{"compound": "CrAs", "space_group": "Pnma", "system": "(010) surface, 3.6 Å film", "method": "r2SCAN", "remark": "doubtful: it includes the strain energy of another functional's geometry", "E_surf [J/m^2]": 0.72}
{"compound": "SiO2", "system": "(0001) film, thickness of about 7 Å, with substitution of the outermost O by Se", "method": "HSE06@PBE", "E_vac − E_CBM [eV]": 3.70}
{"compound": "monoclinic Rh3Te4", "space_group": "No. 12", "method": "PET-MAD-S 1.6 (machine-learned potential)", "mean atomic volume [Å3/atom]": 22.4}
{"compound": "trigonal Cd2SeTe (11-20)", "space_group": "No. 156", "system": "film 4.4 angstroms in thickness", "method": "PBE", "E_vac − E_CBM [eV]": 3.47}